[PET-MAD-S 1.6 (machine-learned potential)] Cs1 F4 H2 K1 (100) (I422, tetragonal), d_slab = 14.8 Å (remark: doubtful: the cells may differ in a second way, such as a distortion that only some of them made, so their differences needn't come from the stated change): surface energy γ = 0.13 J m⁻²
[PBEsol] C2 Ta1 Zr1 (110) (P4/mmm, tetragonal), d_slab = 9.1 Å: surface energy γ = 1.64 J m⁻²
[PBEsol] ZnSiO3 (zinc metasilicate) (C2/m, monoclinic), (100) surface, d_slab = 17.6 Å: surface energy γ = 1.71 J m⁻²
[PBE+D3(BJ)] Br1 Ca2 Sb1 (11-20) (P-6m2, hexagonal), d_slab = 7.9 Å (remark: doubtful: it includes the strain energy of another functional's geometry): surface energy γ = 0.41 J m⁻²